With DFT (PBEsol), we obtain for Co5PdNi6 [Cmmm] a density of states N(E) averaged over approximately EF ± 0.4 eV of 1.150 states/eV per atom, a DOS spin polarization near EF of -68.17 %, a polycrystalline shear modulus in the Voigt-Reuss-Hill approximation of 111.4 GPa, a VRH Young's modulus of 287.7 GPa, a largest local spin magnetic moment μ_spin of 1.813 μB and a Poisson's ratio (Hill) of 0.291. Calculations on K substituting for Sr (site 1 of 2) in Sr2CuO2ClBr [I4mm] (1 in 10) with r2SCAN+SOC yield a density of states N(E) averaged over approximately EF ± 0.4 eV of 0.155 states/eV per atom. With DFT (PBEsol), we obtain for neutral antisite zirconium on the tungsten sublattice (Zr_{W}) in ordered Hf0.5Zr0.5WC2 [#12] (32-atom cell) (remark: doubtful: it relaxed to a cell whose proportions differ from the given one's by over 8%) a density of states N(E) averaged over approximately EF ± 0.4 eV of 0.299 states/eV per atom. Calculations on a sulfur atom occupying a selenium lattice site (S_{Se}) (site 3 of 3) in In6GaTe4Se3 [#8] (1 in 9) with DFT (PBEsol) yield a density of states N(E) averaged over approximately EF ± 0.4 eV of 0.416 states/eV per atom. With DFT (PBEsol), we obtain for neutral antisite hafnium on the zirconium sublattice (Hf_{Zr}) (site 2 of 3) in Hf4Zr3C2N5 [#1] (42-atom cell) a density of states N(E) averaged over approximately EF ± 0.4 eV of 0.271 states/eV per atom. Calculations on Rh substituting for Pt in L12 FePt3 [Pm-3m] (1 in 24) with HSE06 hybrid DFT (remark: not the ground state) yield a density of states N(E) averaged over approximately EF ± 0.4 eV of 0.364 states/eV per atom, a DOS spin polarization near EF of -11.30 %, a total spin magnetic moment of the cell of 42.65 μB and a largest local spin magnetic moment μ_spin of 3.817 μB. With rVV10, we obtain for Mg2ZrPt3 [P4/mmm] a density of states N(E) averaged over approximately EF ± 0.4 eV of 0.534 states/eV per atom. Calculations on a hafnium atom occupying a vanadium lattice site (Hf_{V}) in L10 VRh (1 in 16) with AM05 yield a density of states N(E) averaged over approximately EF ± 0.4 eV of 1.060 states/eV per atom. With HSE12s, we obtain for a neutral vacant aluminum site (Va_{Al}) (site 4 of 6) in CoAl11 [#164] (48-atom cell) a density of states N(E) averaged over approximately EF ± 0.4 eV of 0.336 states/eV per atom, a DOS spin polarization near EF of 1.88 % and a largest local spin magnetic moment μ_spin of 1.880 μB. With HSE06 hybrid DFT, we obtain for a neutral vacant sulfur site (Va_{S}) (next to 2 Co and 2 Cu) in Co3Cu3S8 [#166] (28-atom cell) a density of states N(E) averaged over approximately EF ± 0.4 eV of 0.235 states/eV per atom. With optB88-vdW, we obtain for Ga substituting for Sn in Mg3RuPd2Sn3 [P-62m] (1 in 9) a density of states N(E) averaged over approximately EF ± 0.4 eV of 0.419 states/eV per atom. With r2SCAN meta-GGA, we obtain for a manganese atom occupying a nickel lattice site (Mn_{Ni}) in Mo2RuNi [#123] (1 in 8) a density of states N(E) averaged over approximately EF ± 0.4 eV of 0.686 states/eV per atom, a DOS spin polarization near EF of -7.17 %, a total spin magnetic moment of the cell of 3.321 μB and a largest local spin magnetic moment μ_spin of 3.284 μB.